We ran r²SCAN on YMg2Pd in Cmcm and found that its Im ε_inter at ħω = 3 eV is 4.6 and its Im ε_inter at ħω = 5 eV is 5.4.